With PET-OMat-S (machine-learned potential), we obtain for Mg5CdTe2SSe3 in No. 25 (remark: doubtful: the cell and its end members may not have kept one structure) an enthalpy of mixing ΔH_mix from the Pmm2 end members Mg5CdS3Se3 and Mg5CdTe3Se3 of 14.98 meV per atom.